With WC, we obtain for SnGe6Si in R3m (+2% (11-20) biaxial strain) a density of states within about 0.2 eV of the Fermi energy of 0.045 states/eV per atom, an energy relative to the unstrained structure of 8.369 meV/atom and an average in-plane normal stress (+ tensile, − compressive) of 2.581 GPa.
Calculations on ErNbO4 in I-4m2 with r2SCAN yield a density of states within about 0.2 eV of the Fermi energy of 0.879 states/eV per atom, a spin polarization near E_F of -100 % and a maximum site-projected spin moment of 2.904 μB.
Calculations on GaAlNSb in R3m with optB86b-vdW (remark: doubtful) yield a density of states within about 0.2 eV of the Fermi energy of 0.250 states/eV per atom and a Fermi-surface average of v_F of 8.896 10⁵ m/s.
With PBE, we obtain for gamma-TiAl in P4/mmm (pressurized to 9 GPa) a density of states within about 0.2 eV of the Fermi energy of 0.864 states/eV per atom and a Fermi-surface average of v_F of 3.798 10⁵ m/s.
Calculations on GaSn in Pm-3m with WC yield a density of states within about 0.2 eV of the Fermi energy of 0.479 states/eV per atom and a Fermi-surface average of v_F of 13.60 10⁵ m/s.
Calculations on FeMn2 in P-3m1 with PBE (remark: doubtful) yield a density of states within about 0.2 eV of the Fermi energy of 1.788 states/eV per atom, a Fermi-surface average of v_F of 2.801 10⁵ m/s, a Voigt–Reuss–Hill shear modulus of 138.0 GPa, a Young's modulus (Voigt–Reuss–Hill average) of 356.1 GPa, a C11 of 498.8 GPa and a C12 of 197.7 GPa.
Calculations on CrTaO2S2 in Cmmm with PBE yield a density of states within about 0.2 eV of the Fermi energy of 0.372 states/eV per atom, a spin polarization near E_F of 54.91 % and a maximum site-projected spin moment of 2.694 μB.
Calculations on Ag5In4Sn in Cm (+1% biaxial strain in the (010) plane) with PBEsol yield a density of states within about 0.2 eV of the Fermi energy of 0.327 states/eV per atom and an average in-plane normal stress (+ tensile, − compressive) of 0.746 GPa.
With LDA, we obtain for HfWN2 in P-6m2 (-1% (10-10) biaxial strain) a density of states within about 0.2 eV of the Fermi energy of 0.194 states/eV per atom, a Fermi-surface average of v_F of 2.914 10⁵ m/s, an energy relative to the unstrained structure of 5.002 meV/atom and an average in-plane normal stress (+ tensile, − compressive) of -7.466 GPa.
Calculations on CaTaPd4P4 in C2/m with PW91+SOC yield a density of states within about 0.2 eV of the Fermi energy of 0.257 states/eV per atom.
Calculations on BaTiTe3 in P6_3/mmc with WC yield a density of states within about 0.2 eV of the Fermi energy of 0.485 states/eV per atom, a C11 of 60.85 GPa, a C12 of 43.39 GPa, a C13 of 25.67 GPa, a C33 of 74.69 GPa and a C44 of -5.14 GPa.
With LDA, we obtain for Ti2NbVSi4 in Pmmm a density of states within about 0.2 eV of the Fermi energy of 0.569 states/eV per atom.